{"compound": "Y₂Ni₃TiGe₄", "space_group": "#21", "system": "substitutional Si on the Ge site (site 1 of 3), on 1 of 12 sublattice sites", "method": "LDA", "density of states within about 0.4 eV of the Fermi level [states/eV per atom]": 0.518}
{"compound": "Ta2Se", "space_group": "P4/nmm", "system": "Cl substituting for Se, 1 in 8", "method": "rev-vdW-DF2", "density of states within about 0.4 eV of the Fermi level [states/eV per atom]": 0.645}